compound & symmetry & case & functional & remark & result & expt. \\
\hline
HfSiO4 & I41/amd & - & GGA-PBE & - & bulk elastic modulus 213 GPa & - \\
RuCuAl$_{4}$ intermetallic & R-3m & neutral antisite Ru on the Cu sublattice (Ru$_{Cu}$), 24-atom cell & GGA-PBEsol & - & average DOS within approximately ±0.4 eV of the Fermi level 0.448 states/eV per atom & - \\
HgCdSSe(11-20) slab & P3m1 & 4.2 Å film & LDA & - & ionization potential (IP) 5.88 eV & - \\
Al$_{2}$Ga$_{2}$SiO$_{8}$(001) slab & C2/m & 7.5 Å film & GGA-PBEsol & - & calculated electronic band gap 1.58 eV & - \\
titanium niobium aluminum carbide TiNbAlC & P-3m1 & neutral antisite C on the Al sublattice (C$_{Al}$), 32-atom cell & GGA-PBE & - & average DOS within approximately ±0.4 eV of the Fermi level 0.433 states/eV per atom & - \\
rocksalt zirconium nitride & Fm-3m & Nb-on-Zr substitution (Nb$_{Zr}$), 25% Nb & r²SCAN & - & average DOS within approximately ±0.4 eV of the Fermi level 0.397 states/eV per atom & - \\
ordered Sn$_{0.5}$Ge$_{0.25}$Si$_{0.25}$ & P3m1 & neutral Sn vacancy (V$_{Sn}$) (next to 4 Sn), 32-atom cell, from the pure elements & GGA-PBE & doubtful: it includes the strain energy of another functional's geometry & ΔE$_{f}$ 0.24 eV & - \\
ZnTe & F-43m & (110) surface, 4.3 Å film & GGA-PBEsol & - & conduction band minimum below the vacuum level 3.04 eV & ZnTe (F-43m): electron affinity 3.5 eV (300 K) \\
zirconium silicate & - & (001) thin film, about 13 Å thick, with S for the outermost O & r2SCAN+D3(BJ)-ATM & - & conduction band minimum below the vacuum level 4.54 eV & - \\
Cs₂MnH₆ & Fm3̄m & - & GGA-PBE & - & net magnetic moment μ 0.33 Bohr magnetons per atom & - \\
orthorhombic BiIr₂NbS₈ & Pmn2₁ & atomically thin sheet, 1L & MACE-MPA-0 (machine-learned potential) & doubtful: it includes the strain energy of another functional's geometry & E$_{f}$ -0.41 eV per atom & - \\
Sr3Nb2TiO9 & P-3m1 & neutral Sr vacancy (site 1 of 2), 30-atom cell, from the pure elements & SevenNet-0 (machine-learned potential) & - & ΔE$_{f}$ 2.83 eV & - \\
CoFe intermetallic & P-6m2 & (11-20) surface, 6.1 Å film & GGA-PBE & - & E$_{vac}$ − E$_{F}$ 3.28 eV & - \\
Al2Cu & P-3m1 & Li substituting for Cu, under +2% of biaxial strain in the (0001) plane ({111} on the underlying cubic axes), 1 in 9 & GGA-PBE & doubtful: it includes the strain energy of another functional's geometry & ΔE$_{sub}$ 0.13 eV & - \\
Sb$_{3}$Ga$_{3}$P$_{2}$As$_{4}$ & Cm & - & GGA-PBE & - & atomic volume 25.0 Å^3/atom & - \\
Ti$_{3}$CN$_{2}$ & P2$_{1}$/m & - & LDA & - & calculated electronic band gap 0.00 eV & - \\
ordered AlSb$_{0.25}$As$_{0.75}$ & P-43m & Se-on-Sb substitution (Se$_{Sb}$), 1 in 4 & r2SCAN+D3(BJ) & doubtful & net magnetic moment of the simulation cell (spin only) 0.002 μ_B; largest local spin magnetic moment μ$_{spin}$ 0.000 μ_B & - \\
hafnium zirconium titanium nitride HfZrTi$_{2}$N$_{4}$ & C2/m & neutral Hf vacancy (V$_{Hf}$), 32-atom cell, from the pure elements & PET-OMAD-S (machine-learned potential) & - & ΔE$_{f}$ 2.92 eV & - \\
HgCd$_{2}$SeTe$_{2}$(010) slab & Imm2 & 4.6 Å film & LDA & doubtful: it includes the strain energy of another functional's geometry & surface energy γ 0.34 J/m^2 & - \\
rubidium potassium titanium chloride RbKTiCl$_{6}$ & F-43m & - & HSE & - & calculated largest spacing between adjacent energy levels near the Fermi level 3.432 eV; calculated E$_{gap}$ (HOMO-LUMO) 3.432 eV & - \\
Ga$_{3}$InSe$_{2}$S$_{2}$ & P3m1 & - & PBE+D3(BJ) & - & cell parameter a 3.749 angstrom; c-axis lattice parameter 15.90 angstrom & - \\
yttrium scandium gallium nitride Y$_{2}$ScGaN$_{4}$ & R-3m & Ca-on-Y substitution (Ca$_{Y}$), 25% Ca & vdW-DF-C09 & doubtful: a missing or small moment may come from starting with too little spin, or none & net magnetic moment of the simulation cell (spin only) 0.000 μ_B; largest local spin magnetic moment μ$_{spin}$ 0.000 μ_B & - \\
brucite MgH$_{2}$O$_{2}$ & P-3m1 & 2D sheet, 1 layer & HSE06@PBE & - & ionization potential (IP) 5.96 eV & - \\
titanium tantalum silicide TiTaSi$_{4}$ & Amm2 & neutral Ti vacancy (V$_{Ti}$), 30-atom cell, from the pure elements & MACE-MPA-0 (machine-learned potential) & - & ΔE$_{f}$ 3.13 eV & - \\
Ga4AlIn3P8 & Pm & - & GFN1-xTB (tight binding) & - & atomic volume 23.4 Å^3/atom & - \\
WSiC$_{2}$ & P3m1 & Ga-on-Si substitution (Ga$_{Si}$) (site 2 of 2), 1 in 8 & PET-MAD-S 1.6 (machine-learned potential) & - & ΔE$_{sub}$ 1.47 eV & - \\
wurtzite AlP & P63mc & (11-20) surface, 11.7 Å film & PBE+rVV10L & - & conduction band minimum below the vacuum level 3.94 eV & - \\
NaCl-type scandium monosulfide(110) slab & - & 3.6 Å film & MACE-MPA-0 (machine-learned potential) & - & surface energy γ 0.88 J/m^2 & - \\
ordered Si$_{0.5}$Sn$_{0.5}$ & Cm & neutral Sn vacancy (V$_{Sn}$) (site 5 of 5), 30-atom cell, Sn-rich & LDA & doubtful: it includes the strain energy of another functional's geometry & ΔE$_{f}$ 0.65 eV & - \\
ordered Ga$_{0.25}$Al$_{0.75}$N & P3m1 & C-on-N substitution (C$_{N}$) (site 4 of 4), under +3% of biaxial strain in the (0001) plane, 25% C & GGA-PBEsol & doubtful & net magnetic moment of the simulation cell (spin only) 0.234 μ_B; largest local spin magnetic moment μ$_{spin}$ 0.133 μ_B & - \\
W$_{6}$Mo intermetallic & C2/m & (110) surface, 13.0 Å film & r2SCAN+SOC & doubtful: it includes the strain energy of another functional's geometry & surface energy γ 3.75 J/m^2 & - \\
ScAlO3 & R3c & Sn substituting for Al, 1 in 8 & GGA-PBEsol & - & net magnetic moment of the simulation cell (spin only) 0.999 μ_B; largest local spin magnetic moment μ$_{spin}$ 0.291 μ_B & - \\